Relaxed structures from a DFT study of In on Ga's site next to Li on Ga's site in GaN (P63mc)

They can include metastable forms, forms that only their symmetry keeps from distorting, and reference structures, such as a clean host or a free molecule. Many lattices were held, and may come from another functional. Learned potentials proposed many of the starting structures, and made any amorphous part.

A supercell with the defect (76 Ga, 1 In, 1 Li and 78 N atoms, charge -1, net moment 1 μB), relaxed in HSE06:
156
Lattice="11.1438 -2.7574 5.1846 -1.592 -8.2721 10.3692 6.3679 -5.5148 -10.3692" pbc="T T T"
N 7.962 -6.516 -8.434
Ga 6.388 -7.333 -7.8
N 6.351 -7.357 -5.83
N 9.549 -7.362 -5.83
N 12.708 -7.357 -5.828
N 4.74 -4.606 -5.788
Ga 6.366 -9.192 -5.199
Ga 7.951 -6.493 -5.194
Ga 4.768 -6.441 -5.178
Ga 11.128 -6.433 -5.193
N 6.378 -9.186 -3.248
N 9.553 -9.192 -3.237
N 12.73 -9.194 -3.232
N 15.907 -9.192 -3.23
N 4.773 -6.439 -3.224
N 7.957 -6.439 -3.233
N 11.132 -6.434 -3.236
N 3.176 -3.678 -3.227
N 6.356 -3.671 -3.23
Ga 4.782 -10.091 -2.607
Ga 7.96 -10.111 -2.594
Ga 11.142 -10.113 -2.593
Ga 14.328 -10.11 -2.595
Ga 6.364 -7.356 -2.591
Ga 9.55 -7.357 -2.594
Ga 12.724 -7.354 -2.596
Ga 15.915 -7.351 -2.562
Ga 4.768 -4.598 -2.593
Ga 7.955 -4.593 -2.609
N 6.508 -12.945 -0.685
N 4.782 -9.979 -0.681
N 7.965 -4.589 -0.653
N 7.962 -10.106 -0.648
N 11.144 -10.111 -0.639
N 14.321 -10.111 -0.639
N 9.551 -7.351 -0.643
N 12.723 -7.354 -0.64
N 3.171 -7.326 -0.639
N 6.381 -7.328 -0.642
N 4.783 -4.6 -0.642
N 11.145 -4.596 -0.649
N 3.211 -1.865 -0.649
Ga 8.011 -11.955 0.036
Ga 11.158 -11.95 0.008
Ga 14.328 -11.948 -0.005
Ga 3.18 -9.16 0.005
Ga 6.386 -9.162 0.003
Ga 9.549 -9.193 0.005
Ga 12.731 -9.191 0
Ga 4.779 -6.432 -0.002
Ga 7.967 -6.422 -0.003
Ga 11.138 -6.433 -0.001
Ga 14.306 -6.432 0.008
Ga 3.192 -3.683 0.004
Ga 6.371 -3.676 -0.006
Ga 1.623 -0.954 0.035
In 4.806 -11.965 0.077
N 9.557 -14.709 1.949
N 8.037 -11.909 1.937
N 14.33 -11.944 1.944
N 7.961 -6.43 1.95
N 6.374 -3.677 1.949
N 9.552 -3.685 1.936
N 11.172 -11.95 1.958
N 3.177 -9.17 1.957
N 6.367 -9.185 1.956
N 9.56 -9.169 1.954
N 12.734 -9.186 1.954
N 1.585 -6.426 1.953
N 4.782 -6.437 1.952
N 11.144 -6.426 1.95
N 3.2 -3.696 1.953
N 4.733 -11.925 2.154
Li 6.406 -12.887 2.438
Ga 9.536 -12.855 2.571
Ga 12.746 -12.87 2.593
Ga 4.774 -10.109 2.623
Ga 7.96 -10.138 2.571
Ga 11.137 -10.112 2.585
Ga 14.321 -10.109 2.594
Ga 6.372 -7.358 2.589
Ga 3.181 -7.342 2.586
Ga 9.553 -7.347 2.59
Ga 12.729 -7.349 2.596
Ga 1.59 -4.581 2.579
Ga 4.782 -4.599 2.587
Ga 7.961 -4.596 2.59
Ga 11.146 -4.589 2.591
Ga 3.163 -1.828 2.569
Ga 6.361 -1.835 2.586
N 14.216 -15.691 4.503
N 9.563 -12.868 4.543
N 12.746 -12.871 4.549
N 1.592 -10.111 4.541
N 7.961 -10.096 4.543
N 11.142 -10.108 4.544
N 6.365 -7.356 4.546
N 3.181 -7.343 4.541
N 9.551 -7.347 4.545
N 12.731 -7.343 4.547
N 1.591 -4.59 4.535
N 4.776 -4.601 4.543
N 7.941 -4.616 4.542
N 11.139 -4.59 4.537
N 4.767 -10.078 4.581
N 6.361 -12.863 4.793
Ga 12.704 -14.716 5.187
Ga 4.715 -11.916 5.17
Ga 8.011 -11.915 5.177
Ga 11.153 -11.949 5.178
Ga 3.171 -9.174 5.19
Ga 6.37 -9.188 5.192
Ga 9.553 -9.183 5.178
Ga 12.726 -9.178 5.184
Ga 1.593 -6.424 5.173
Ga 4.777 -6.435 5.181
Ga 7.954 -6.442 5.184
Ga 11.141 -6.421 5.189
Ga 3.187 -3.682 5.176
Ga 6.363 -3.678 5.181
Ga 9.531 -3.702 5.186
N 12.711 -14.71 7.14
N 7.964 -11.944 7.139
N 11.144 -11.947 7.135
N 3.177 -9.186 7.14
N 6.369 -9.19 7.146
N 9.548 -9.194 7.135
N 1.604 -6.427 7.119
N 4.779 -6.434 7.132
N 7.956 -6.437 7.139
N 11.126 -6.445 7.139
Ga 9.557 -12.871 7.769
Ga 12.743 -12.871 7.768
Ga 1.591 -10.112 7.781
Ga 4.771 -10.104 7.774
Ga 7.961 -10.105 7.78
Ga 11.143 -10.108 7.772
Ga 0.029 -7.366 7.766
Ga 6.367 -7.351 7.777
Ga 9.549 -7.356 7.775
Ga 3.187 -7.348 7.779
N 4.784 -10.113 9.725
N 7.966 -10.108 9.732
N 11.143 -10.108 9.728
N 3.226 -7.359 9.719
N 6.378 -7.353 9.726
N 9.551 -7.358 9.732
Ga 11.144 -11.951 10.358
Ga 7.962 -11.95 10.358
Ga 3.189 -9.192 10.367
Ga 6.368 -9.189 10.363
Ga 9.555 -9.192 10.379
N 11.146 -11.958 12.304
N 6.365 -9.19 12.311
N 9.558 -9.194 12.34
Ga 7.945 -10.121 12.946
